Simulation summary

[PBE0-D3(BJ)/SMD//B3LYP-D4 with 12 explicit outer waters] the aqueous equilibrium [Ru(H2PO4)2(H2O)4]⁺ + H2PO4⁻ ⇌ [Ru(H2PO4)3(H2O)3] + H2O, ligand, in any protonation state: phosphate (remark: the same calculation in ωB97M-V/SMD missed its lab check; the method's mean absolute error on like measurements is 3.3 log units): base-10 logarithm of the binding constant K at 25 °C = -1.4
[rev-vdW-DF2] uncoated ZrN(100) substrate, ordered monolayer of the amine C4H11N (R-NH2 → RNH2*, R = butyl), 3.18 molecules per nm², 1 per cell (remark: this kind of calculation missed its lab check): monolayer height, measured from the uncoated surface's highest atom to the molecules' highest atom with H omitted = 4.4 Å
[DFT (r2SCAN)] wurtzite GaN (space group P6_3mc), F(N)-Mn(Ga) complex, net spin 4 μB at charge 0 and 5 μB at charge -1 (remark: one charge is never the lowest (negative U); may be a broken-symmetry spin state; it has rearranged away from the named sites; from an extrapolated curve; such barriers missed their lab check, and real ones can be far lower): Marcus-theory energy barrier to electron capture, initial charge 0 = 0.24 eV, hole capture barrier from Marcus theory (initial charge state -1) = 0.45 eV
[LAK on r2SCAN+rVV10 geometries] hexagonal 2H-MoS2 (P63/mmc) with S sites 1% occupied by F (3.7×10²⁰ dopants/cm³), bulk layered crystal, periodic array of neutral dopants, at the undoped r2SCAN+rVV10 lattice, site symmetry m, no spin-orbit coupling (remark: not checked against measurements; another form is close in energy, and other methods may prefer it; other states lie between the host-like edges): theoretical change in Eg with doping (host-like valence edge to host-like conduction edge) = -0.004 eV